Q: What does GGA-PBEsol give for rhombohedral Hg2Mg2S3Se (No. 160) (ε_biax = -2% in the (11-20) plane)?
A: The lowest optical phonon at the zone centre (negative if imaginary) is 18.19 cm⁻¹.

Task: estimate the HSE06 result for cubic CuNiTe (No. 216) (remark: without LO-TO splitting).
Answer: highest zone-center phonon frequency 217 cm-1

Q: What does WC give for tetragonal CuLiNaPS4 (No. 82) (remark: doubtful: it relaxed to a cell whose proportions differ from the given one's by over 8%)?
A: The mean electron effective mass is 1.11 m_e.

Q: What does OFR2 give for hexagonal Ag3Ru3MoTa (No. 187) (with the lattice vectors of TaMoRu3Pt3)?
A: The density of states within about 0.2 eV of the Fermi level is 0.796 states/eV per atom.

Task: estimate the r²SCAN result for monoclinic Tl2HSeBr (No. 11) (ε_biax = +1.2% in the (001) plane).
Answer: volume 29 Å³/atom

Task: estimate the MACE-MPA-0 (machine-learned potential) result for CaBi2SnO6 (R3) (+0.5% uniaxial strain along [11-20]).
Answer: energy relative to the unstrained cell 0.054 meV/atom and uniaxial stress, positive in tension 0.220 GPa

Task: estimate the HSE06 result for L12 Rh3Ta (ε = +2.4% along [001], all other strain components zero).
Answer: density of states within about 0.2 eV of the Fermi level 0.347 states/eV per atom, mean Fermi velocity 6.796 10⁵ m/s, energy relative to the unstrained cell 11.68 meV/atom and uniaxial stress, positive in tension 10.64 GPa

Task: estimate the B1WC result for tetragonal GaAgTe2 (No. 122).
Answer: theoretical band gap 1.1 eV
Experiment gives it a band gap of 1.32 eV (chalcopyrite, direct).

Q: What does GGA-PBEsol give for tetragonal MgBa2F6 (No. 139) (ε_biax = +1.5% in the (001) plane)?
A: The static dielectric constant is 19.

Task: estimate the HSE06 result for trigonal In2BP2Sb (No. 156).
Answer: formation energy 0.3 eV/atom

Q: What does PET-OMat-S+D3(BJ) (machine-learned potential) give for BaCaAs2 (P-6m2) (+1% uniaxial strain along [1-100])?
A: The energy relative to the unstrained cell is 0.363 meV/atom and the uniaxial stress, positive in tension is 0.402 GPa.

Task: estimate the HSE06 result for BaSr3O4 (P63/mmc).
Answer: theoretical band gap 3.8 eV